Computed values

rSCAN gives orthorhombic W2RuCu (space group #65) (cell parameters taken from W2RuPt) (remark: doubtful) a mean Fermi velocity of 4.628 10⁵ m/s.
CHGNet 0.3.0+D3(BJ) (machine-learned potential) gives tetragonal SrTiN2 (space group #129) a volume of 14.2 Å³ per atom.
DFT (r2SCAN) predicts that rhombohedral Pb2CdSnSe4 (space group #166) has a formation energy of -0.60 eV per atom.
DFT (PBEsol) predicts that tetragonal MgCeSn (space group #139) ((100) in-plane biaxial strain of +3%) has a lattice constant c of 16.58 Å, a density of 5.752 g/cm³, a mean distance to the nearest neighbour of 3.131 Å, a shortest distance from Sn to its first shell of neighbours of 3.082 Å, a longest distance from Sn to its first shell of neighbours of 3.296 Å and a strain normal to the (100) plane of -2.257 %.
r²SCAN+rVV10 predicts that rhombohedral Ge2S3 (space group #148) (+1% [0001] uniaxial strain) has a lattice constant a of 6.082 Å, a lattice constant c of 20.05 Å, a density of 3.746 g/cm³, a mean distance to the nearest neighbour of 2.401 Å, a shortest distance from S to its first shell of neighbours of 2.392 Å and a longest distance from S to its first shell of neighbours of 2.437 Å.
DFT (PBEsol) predicts that Ca2AgCuAs2 (space group P-6m2) has a formation energy of -0.76 eV per atom.
DFT (r2SCAN) predicts that NaCuSe (space group Cmcm) has a theoretical band gap of 1.78 eV.
GAM predicts that Sr4SbAs (space group Cmcm) has a shear modulus (Hill average) of 18.45 GPa, a Young's modulus (Hill average) of 44.29 GPa, a highest zone-centre vibration of the computed cell of 156.7 cm⁻¹, an energy of mixing from Sr2Sb and Sr2As in the I4/mmm structure of 11.85 meV/atom, a Poisson's ratio (Hill average) of 0.200 and a longitudinal speed of sound in a polycrystal of 3.498 km/s.
LDA (VWN) gives trigonal NaGaSe2 (space group #164) (cell parameters taken from NaAlSe2) a theoretical band gap of 0.68 eV.
DFT (r2SCAN) predicts that In4BP2Sb3 (space group R3m) has a lowest optical phonon at the zone centre (negative if imaginary) of 27.27 cm⁻¹.
optB88-vdW gives cubic ZrVRu2 (space group #225) a density of states within about 0.2 eV of the Fermi level of 1.350 states/eV per atom and a mean Fermi velocity of 2.220 10⁵ m/s.
SCAN+rVV10 predicts that TaHfWMo (space group P4mm) has a formation energy of -0.02 eV per atom.
HISS gives orthorhombic Cd2PtAg (space group #47) a density of states within about 0.2 eV of the Fermi level of 0.264 states/eV per atom and a mean Fermi velocity of 11.73 10⁵ m/s.
DFT (PBEsol) gives TaNbPt2 (space group C2/m) (+1.6% biaxial strain in the (001) plane) a volume of 16.2 Å³ per atom.
DFT (r2SCAN) predicts that PbSn2Te3 (space group Immm) has a lattice constant a of 4.543 Å, a lattice constant b of 6.428 Å, a lattice constant c of 13.64 Å, a density of 6.895 g/cm³, a mean distance to the nearest neighbour of 3.189 Å and a mean distance from Te to its 6 nearest neighbours of 3.215 Å.
PBEsol0+SOC predicts that monoclinic Ba4SbICl4 (space group #8) (remark: doubtful: the cell and its end members may not have kept one structure) has an energy of mixing from Ba4SbI5 and Ba4SbCl5 in the C2/m structure of -13.16 meV/atom.
OFR2 gives orthorhombic ZrTi2O (space group #65) a formation energy of -1.52 eV per atom.
DFT (PBEsol) gives rhombohedral In4PAsSb2 (space group #160) (pressure: 1 GPa) (remark: without LO-TO splitting) a highest zone-center phonon of 297 cm⁻¹.
GFN1-xTB (tight binding) gives trigonal GeSi3 (space group #156) ((0001) in-plane biaxial strain of -1.2%) an energy relative to the unstrained cell of 3.738 meV/atom and a mean in-plane stress, positive in tension of -2.239 GPa.
DFT (PBEsol) gives cubic TiAuZn2 (space group #225) an elastic constant C44 of 77.62 GPa, a Drude plasma energy (mean over directions) of 3.692 eV, a resistivity times mean free path, ρλ (mean over directions) of 11.91 10⁻¹⁶ Ω m², a Poisson's ratio (Hill average) of 0.356, a longitudinal speed of sound in a polycrystal of 4.357 km/s and a transverse speed of sound in a polycrystal of 2.058 km/s.
DFT (PBEsol) predicts that orthorhombic KSnH (space group #40) has a bulk modulus of 16 GPa.
DFT (PBEsol) gives tetragonal BiSO (space group #139) (remark: doubtful: the gap is so narrow that the bands may be inverted) a hole mass (harmonic mean over directions) of 0.258 m_e.
r²SCAN+D3(BJ)-ATM gives cubic LiBC4As4 (space group #215) a theoretical smallest direct gap of 2.953 eV.
DFT (LDA) gives Zn2PN3 (space group Cmc21) (+2% uniaxial strain along [100], other dimensions held) an energy relative to the unstrained cell of 4.440 meV/atom and a uniaxial stress, positive in tension of 6.827 GPa.